Formula; System; Method; Remark; Defect level (0/-1) above E_V of germanium [eV]; CTL (0/-1) depth below the Ge CBM [eV]; E_t − E_v (0/-1), a-GeO2 [eV]; Trap depth below the conduction band of amorphous GeO2, 0/-1 transition [eV]; Defect level (-1/-2) above E_V of germanium [eV]; CTL (-1/-2) depth below the Ge CBM [eV]
vacant O site near the junction of GeO2 with the (001) surface of Ge; 3.5 Å into the amorphous GeO2 from interface 2, at a site bonded to 2 Ge; HSE06; "one site in one model; one charge is only metastable; this method missed its lab check"; 0.95; -0.28; 4.22; 0.97; 1.29; -0.63